Simulation summary

At the r2SCAN meta-GGA level, Pb4MgSe5 in I4, no. 79 shows a hole conductivity effective mass (directional harmonic mean) of 0.256 m_e.